First-principles data

Ge3Si in P3m1, neutral Ge vacancy (next to 3 Ge and 1 Si), 36-atom cell, Ge-rich by PBE → formation energy E_f 2.2 eV
Ge2N2O in Cmc21, no. 36, O_i× defect, 30-atom supercell, referenced to the pure elements by PBEsol → formation energy E_f 0.8 eV
defect chalcopyrite CdAl2S4, Va_S× defect, 35-atom supercell, referenced to the pure elements by MACE-MPA-0 (machine-learned potential) → formation energy E_f 3.3 eV
B20 CoSi in P213, no. 198, Va_Co× defect, 32-site supercell, μ_Si at the Si-rich limit by PET-MAD-S 1.6 (machine-learned potential) → formation energy E_f 0.3 eV
ZrTe5, neutral Te vacancy (next to 4 Te and 2 Zr) in a sheet, 36-atom cell, Zr-rich by r2SCAN (remark: doubtful: it includes the strain energy of another functional's geometry) → formation energy E_f 1.0 eV
Sn3SSe5 in P3m1, no. 156, Va_Se× defect (site 1 of 5), 36-atom supercell, referenced to the pure elements by PBEsol+D3(BJ) (remark: doubtful: it includes the strain energy of another functional's geometry) → formation energy E_f 1.6 eV
TiSi3C4 in Pmm2, neutral Ti vacancy, 32-atom cell, from the pure elements by r2SCAN (remark: doubtful: it includes the strain energy of another functional's geometry) → formation energy E_f 7.1 eV
ordered Hf0.5Zr0.5O2 in P-4m2, no. 115, Va_O× defect (10-fold site), biaxially strained by +2.4% in the (001) plane, supercell of 48 atoms, pure-element chemical potentials by LDA → formation energy E_f 6.4 eV
ScZr in P3m1, no. 156, Va_Zr× defect (site 5 of 5), 40-site supercell, μ_Sc at the Sc-rich limit by LDA (remark: doubtful: it includes the strain energy of another functional's geometry) → formation energy E_f 2.5 eV
Al7Mo in Pm-3, no. 200, H_i× defect, 32-atom supercell, referenced to the pure elements by optB86b-vdW (remark: doubtful: it includes the strain energy of another functional's geometry) → formation energy E_f 0.1 eV
In2GaAlN4 in I-4, no. 82, Ga_i× defect, 32-atom supercell, referenced to the pure elements by PBEsol (remark: doubtful: it includes the strain energy of another functional's geometry) → formation energy E_f 6.0 eV
Mo4S3Se3Te2 in P3m1, no. 156, Se_S× defect (site 1 of 3), 36-atom supercell, referenced to the pure elements by LDA (remark: doubtful: it includes the strain energy of another functional's geometry) → formation energy E_f 0.5 eV
In4N2PAs in I-42m, no. 121, Va_As× defect, 32-atom supercell, referenced to the pure elements by PBEsol → formation energy E_f 1.2 eV
Hf2SnSiO8 in I-4m2, neutral Sn vacancy, 48-atom cell, from the pure elements by r2SCAN (remark: doubtful) → formation energy E_f 10.1 eV
Ba2NbTiO6 in P4/mmm, no. 123, O_i× defect, 30-atom supercell, referenced to the pure elements by MACE-MPA-0 (machine-learned potential) → formation energy E_f -0.6 eV
Cu2InGaO4 in P-3m1, neutral In vacancy, 32-atom cell, from the pure elements by SevenNet-0 (machine-learned potential) → formation energy E_f 5.0 eV
MoSi4C5 in P3m1, no. 156, C_Si× defect (site 2 of 4), 40-atom supercell, referenced to the pure elements by r2SCAN → formation energy E_f 4.3 eV
W2Mo2SSe7 in P3m1, no. 156, S_Se× defect (site 2 of 7), 36-atom supercell, referenced to the pure elements by SevenNet-l3i5+D3(BJ) (machine-learned potential) → formation energy E_f -0.5 eV
ordered GaAs0.75Sb0.25 in Amm2, no. 38, Va_As× defect (site 1 of 2), 32-atom supercell, referenced to the pure elements by optB88-vdW (remark: doubtful: it includes the strain energy of another functional's geometry) → formation energy E_f 2.0 eV
InAlPAs in Cc, no. 9, Va_As× defect, 32-atom supercell, referenced to the pure elements by SevenNet-l3i5 (machine-learned potential) → formation energy E_f 2.8 eV
SrPd2As2 in P4/nmm, neutral Pd vacancy (5-fold site), 30-atom cell, from the pure elements by PBE → formation energy E_f 1.3 eV
β-MoSi2 in P6222, no. 180, Va_Si× defect, 27-site supercell, μ_Si at the Si-rich limit by PBE → formation energy E_f 1.7 eV
Zr2GeSiS2 in P-4m2, no. 115, Va_Zr× defect, 24-atom supercell, referenced to the pure elements by PBE (remark: doubtful: it includes the strain energy of another functional's geometry) → formation energy E_f 4.1 eV
gamma-GaSe in R3m, no. 160, Va_Ga× defect (site 2 of 2), in-plane strain: -1.5% biaxial, plane: (0001), cell size: 28 atoms, μ_Se at the Se-rich limit by PBE+D3(BJ) → formation energy E_f 1.2 eV
La2Al2I in P63/mmc, neutral La-on-Al antisite, 30-atom cell, from the pure elements by PBEsol → formation energy E_f 2.6 eV
Ge3Si7 in Imm2, neutral Si-on-Ge antisite (site 1 of 2), 30-atom cell, Si-rich by PBE+rVV10L (remark: doubtful: it includes the strain energy of another functional's geometry) → formation energy E_f 0.0 eV
InGaS3 in R32, neutral S interstitial, 30-atom cell, from the pure elements by PET-MAD-S 1.6 (machine-learned potential) → formation energy E_f 1.5 eV
NaLiAg6 in C2/m, neutral Ag-on-Na antisite, 32-atom cell, from the pure elements by PBEsol (remark: doubtful: it includes the strain energy of another functional's geometry) → formation energy E_f 0.0 eV
HfCoNiSi2 in I-4m2, no. 119, Va_Co× defect, 25-atom supercell, referenced to the pure elements by PET-OMat-S (machine-learned potential) → formation energy E_f 1.1 eV
IrO2, Va_Ir× defect in a sheet, 36-site supercell, μ_O at the O-rich limit by r2SCAN → formation energy E_f -1.0 eV
ZrO2 in P42/nmc, neutral Zr vacancy, 24-atom cell, Zr-rich by MACE-MPA-0 (machine-learned potential) → formation energy E_f 15.3 eV
2H-WSe2, Se_W× defect, in-plane strain: +1% biaxial, plane: (0001), cell size: 24 atoms, μ_Se at the Se-rich limit by MACE-MPA-0+D3(BJ) (machine-learned potential) → formation energy E_f 1.6 eV